BaPt6Al12 [R-3m]
functional: r2SCAN meta-GGA
unscreened Drude plasma frequency ħω_p: 1.96 eV
minimum Drude plasma frequency over polarization directions: 1.61 eV
ħω of the lowest plasmon: 17.76 eV
percentage of solar radiation absorbed by an opaque slab: 44 %
light transmittance τv of a 10 nm layer: 19 %
bandwidth of hyperbolic dispersion: 0.00 eV

SrIn4Ge2 [Cmmm, No. 65]
functional: r2SCAN meta-GGA
unscreened Drude plasma frequency ħω_p: 5.52 eV
minimum Drude plasma frequency over polarization directions: 4.94 eV
ħω of the lowest plasmon: 11.62 eV
plasmonic FOM (−Re ε/Im ε) at 633 nm: 0.63
percentage of solar radiation absorbed by an opaque slab: 26 %
light transmittance τv of a 10 nm layer: 17 %